First-principles data

| Crystal | Symmetry | Case | Functional | Remark | Result |
|---|---|---|---|---|---|
| (001)-oriented ferroelectric KNbO3 film (P4mm) sandwiched between short-circuited nickel-terminated NiAl(001) electrodes | - | 16 cation-plane slab terminated by NbO2 at the bottom and KO at the top, NiAl electrodes (CsCl structure type) strained in-plane to the film, abrupt interfaces, single domain, P up (away from the bottom interface) | r2SCAN+rVV10 | the same calculation in HSE06 missed its lab check; sensitive to the k-mesh; carriers spilled into the film in r2SCAN+rVV10, so barriers and fields reflect a pinned band edge, not the interface | n-type SBH (polarization away from the interface) -0.09 eV; φ_Bn at the interface where P points from the film into the electrode -0.22 eV; hole barrier Φ_h at the interface with negative bound polarization charge 2.07 eV; E_F − E_V at the interface that the polarisation points towards 2.21 eV |
| hydrogen-passivated (2×1) reconstruction of the silicon (001) surface, outside the reaction site | - | reaction SiF4(g) → SiF3* + F* (dissociative adsorption) at neighbouring atoms of two dimers in one row (bare Si and bare Si), 2.36 nm² simulation cell | r2SCAN+rVV10 | not checked against measurements | reactant adsorption energy (negative if bound) -0.26 eV; energy of reaction, from isolated reactants to product -2.05 eV |
| splitting of surface-bound Ni(CH2CHCH2)2 into surface-bound Ni(CH2CHCH2)(CH2CHCH) and H on the Al/Ni-terminated (110) face of NiAl already carrying 12.8 adsorbed aluminum atoms per square nanometer | - | periodic surface cell of 0.94 square nanometres | optB88-vdW//rev-vdW-DF2 | the same calculation in rev-vdW-DF2 missed its lab check on clean surfaces' barriers; the surface itself rearranges | E_a from the adsorbed reactant 1.01 eV; transition-state energy relative to the gas-phase reactant -1.08 eV |
| reaction Ta((CH3)3CN)(HN(CH3)2)(N(CH3)2)(NH)* → Ta((CH3)3CN)(N(CH3)2)(NH)* + HN(CH3)2* on N-terminated ε-TaN(10-11) | - | - | r2SCAN+rVV10//rev-vdW-DF2 | this method puts whole depositions too far uphill | reaction energy with each species adsorbed separately -1.15 eV |
| TiSi2(111) surface reaction SiH3Cl* → SiH2Cl* + H* (C54 structure, Si-terminated slab, 15.4 at./nm² of preadsorbed F) | - | periodic surface cell of 1.36 square nanometres | optB88-vdW//rev-vdW-DF2 | the same calculation in rev-vdW-DF2 missed its lab check on clean surfaces' barriers; the layer has a lower arrangement that the search missed; the barrier may be too high, as the path starts above the reactants' lowest state; the surface itself rearranges; counts from the reactant's rearranged layer; the top may be too high, as its layer is in a higher form than the reactant's; may include a further rebuilding of the surface | transition-state energy relative to the gas-phase reactant 1.86 eV |
| ordered In0.75Al0.25As | P-43m, cubic | point defect Rh_In, alloy with an ordered atomic arrangement | r2SCAN+rVV10 | - | d_min(Rh–As), q = +2 2.38 Å; Rh dopant offset from the lattice site at q = +2 0.02 Å; d_min(Rh–As), q = +1 2.40 Å; Rh dopant offset from the lattice site at q = +1 0.04 Å |
| beta-Si3N4 | - | point defect Hg_Si, charge -1, spin 1/2, about Cs symmetry, nucleus: Si with 4 N at 1.69 to 1.73 Å, 1.69 Å from the atom with the most spin | PBEsol on HSE06 geometries | the isotropic part lacks core polarization | isotropic hyperfine interaction with the ²⁹Si nucleus 5.58 MHz; axial spin-dipolar term b of the ²⁹Si A-tensor (A∥ = a_iso + 2b) -1.84 MHz |
| (10-10) face of GaN whose topmost Ga atoms each carry one NH2 and whose topmost N atoms each carry one H | - | band of the antisymmetric Ga-N stretch of NH bonded to three Ga (mixed with the Ga-N stretch of NH2 bonded to Ga; 11 modes per cell), slab model with a cell area of 1.0 nm² | r2SCAN+rVV10 | not checked against measurements; less sure, as it couples to atoms that were held | integrated IR absorption intensity per cell, polarised along the surface normal 3.4 km/mol |
| In_Si in the vicinity of the Si3N4/Si(001) interface | - | depth in Si = 3.9 Å, relative to interface 1 | HISS | one site in one model; the same calculation in HSE06 missed its lab check | +1/-1 CTL with respect to the VBM of Si 0.46 eV |
| O interstitial near the o-Hf0.5Zr0.5O2(100)/a-Al2O3 interface | - | 2.4 Å into the amorphous Al2O3 from interface 1, bonded to 4 Al at charge 0, bonded to 3 Al at charge -2, Fermi level at the VBM of orthorhombic Hf0.5Zr0.5O2, against O2 molecules | HISS | one site in one model; not converged with the cell's size; not checked against measurements | formation energy (q = -1) 4.34 eV; formation energy (q = -2) 6.94 eV |
| amorphous gallium zinc oxide with an atomic Ga:Zn ratio of 1:5 | - | Zn atom (bonded to 4 O; 2.81 Å from the defect) at an O vacancy with one H 2.1 Å away (charge -1; as H on metal; the missing O was bonded to 1 Ga and 2 Zn; the metals nearest to the vacant site are Ga at 1.4 Å, Zn at 1.7 Å, Zn at 1.7 Å, Zn at 2.9 Å and Ga at 3.2 Å) | DFT (r2SCAN) | not checked against measurements; a learned potential made the glass; metals trap two of the electrons, and in HSE06 such forms are almost never as stable as charge +1; without the cell's charged background, about 0.2 eV higher per unit of positive charge; with the core hole its sign may differ | Zn 1s binding energy shift in the initial-state approximation, relative to the Zn mean in the pristine film 0.16 eV; ΔE_B(Zn 1s, initial state) with respect to the same site in the defect-free cell -0.01 eV |
| interstitial F in amorphous Ga-Zn oxide (Ga:Zn = 2:1) | - | at a site where it rests at charge -1 as a fluoride ion, with F bonded to Zn at 1.97 Å, Ga at 2.09 Å, Fermi level at the conduction band minimum, against ½F2 | HISS | a learned potential made the glass; not checked against measurements; one site in one model; includes a lasting rearrangement of the glass | defect formation energy, q = -1 -3.98 eV |
| nitrided SiO2 on the polar faces of 4H-SiC | - | O atom (bonded to 2 Si at 1.61 to 1.63 Å with an angle of 171°; 2.7 Å from the defect's centre; 1.4 Å into the amorphous SiO2 from the interface at the C face (000-1) of 4H-SiC) at a C dangling bond (backed by three Si) with added F (charge 0; 0.2 Å into the 4H-SiC from the interface at the C face (000-1) of 4H-SiC) in a stack | r2SCAN ΔSCF on HSE06 geometries | atoms' shifts narrowly missed their lab check; one small model of the interface | O 1s chemical shift from the average binding energy in the bulk-like region of the amorphous SiO2 in the absence of the defect -0.56 eV |
| bare Pt(111) surface | - | ordered monolayer of the sulfonic acid C10H5F17O3S (R-SO3H → RSO3* + ½ H2, R = 1H,1H,2H,2H-perfluorodecyl) | optB88-vdW on rev-vdW-DF2 geometries | this kind of calculation missed its lab check; at one density or more, includes a rearrangement of the surface | grafting density giving the lowest per-molecule energy (of 2.5, 3 and 3.75) 3.75 molecules/nm² |
| (001) surface of SnF4 | - | reaction Sn* + 4 F* + 2 NH3(g) → Sn vacancy + SnF2(NH2)2(g) + 2 HF(g) at a top Sn atom (originally bonded to 6 F), in-plane supercell area: 1.65 nm2 | RPBE//r2SCAN+rVV10 | r2SCAN+rVV10 missed its lab check on which materials etch | overall reaction energy per atom removed 2.27 eV |
| polar orthorhombic Hf0.5Zr0.5O2 (space group Pca2_1) with 6.25% of the cations replaced by Ba and 12.5% by Ta | - | all stresses relaxed to zero, one SQS model Hf13Zr13Ta4Ba2O64, homogeneous (not domain-wall) switching with polar and spacer layers swapped | HSE06 on r2SCAN+rVV10 geometries | another path to the same state is lower | calculated energy gap (at the transition state) 4.9 eV |
| adsorbate-free RuAl(110) | - | ordered monolayer of the thiol C12H10S (R-SH → RS* + ½ H2, R = biphenyl-4-yl), surface density 3.99 molecules per nm², 2 in each cell | rev-vdW-DF2 | this kind of calculation missed its lab check; r2SCAN+rVV10's magnetism here may be an artefact; such tilts were far too large | mean tilt angle θ of the tails relative to the surface normal 34 ° |
| stibnite (Sb2S3) | - | point defect Bi_S, 4c Wyckoff site, 3 Sb neighbors at an average of 2.75 Å, chemical potentials referenced to the elemental phases (Δμ_i = 0) | hybrid DFT (HSE06) | a lower state may be missing; not checked against measurements | midgap formation energy 1.44 eV; most stable charge state with the Fermi level at midgap 1 e; formation energy at the VBM for charge state +1 0.52 eV |
| rutile GeO2 | P42/mnm | Hg on Ge's site, net spin 1 μB at charge +1 and 2 μB at charge 0 | HISS | such values missed their lab check | spectral width of the emission at T = 0 K (e⁻ capture, initial q = +1) 0.70 eV |
| the gas-phase ligand exchange WBr5 + BCl3 → WBr4Cl + BBrCl2 | - | - | PW6B95-D3(BJ)//ωB97X-D3(BJ) | not checked against measurements; strong spin-orbit coupling is left out | enthalpy of TS 1 of 2 at 298 K relative to the separated reactants, doublet surface 1.1 kJ mol⁻¹ |
| (-111) surface of monoclinic HfO2, originally clean, then dosed with 0.8 HCl per nm² | - | recoil ejection of Cl from the surface, primary knock-on atom Cl in the topmost position, 3 Cl–Hf bonds to the slab, directed along the normal toward vacuum, 1.31 nm² cell, 0 K | r2SCAN molecular dynamics | not checked against measurements; it probably comes clear as an ion, and the cost of making it neutral is counted; from the kinematics of one elastic head-on hit from behind, so not a sputtering threshold | min. He ion impact energy for threshold recoil 16.6 eV; min. Ne ion impact energy for threshold recoil 6.55 eV; min. Ar ion impact energy for threshold recoil 6.08 eV; min. Kr ion impact energy for threshold recoil 7.25 eV; min. Xe ion impact energy for threshold recoil 9.04 eV; minimum electron kinetic energy needed to reach the recoil threshold 89.9 keV |
| Ge(110):F (1 F per top Ge) | - | etch step (*Ge)(*GeF)2GeF + H2O(g) → (*Ge)(*GeF)2Ge(OH) + HF(g) (H2O replacing F), lateral cell size: 1.36 nm² | rev-vdW-DF2//r2SCAN+rVV10 | r2SCAN+rVV10 missed its lab check on barriers | forward barrier from the adsorbed state 0.33 eV; transition-state energy relative to the separated reactants -0.22 eV; reverse energy barrier ΔE‡ relative to an intermediate 0.11 eV; largest forward energy span between any two states of the reaction profile, including desorption 0.55 eV |
| ZnInGaO4 | R3m, rhombohedral | point defect N_O, ordered crystal model, O site in a 3 Ga/1 Zn coordination shell, defect charge q = -1, N_def = 1×10^20 cm^-3, phonon-electron scattering omitted | HSE06 (partly with r2SCAN force constants) + T-matrix and Boltzmann transport | the same calculation in r2SCAN missed its lab check on dopants that give free carriers; the real, disordered material conducts heat much less well | average inverse relaxation time for phonon-defect scattering at 1.5 THz (mass term only) 0.00037 ns⁻¹ |
| bare Rh(111) | - | band of the Co-C stretch of C bonded to Co, O and three Rh (mixed with the symmetric Rh-C stretch of C bonded to Co, O and three Rh; the higher in wavenumber of 2 such; one mode per cell) at the reacting site after the step CoCp(CO)2 → Co(C5H5)(CO)* + CO*, 1.0 nm² cell | r2SCAN+rVV10 | the product may have lower forms | bond length averaged over the stretching bonds 1.824 Å; Cartesian interatomic force constant along the bond 8.3 eV/Å²; assigned motion's contribution to the vibrational band 34 % |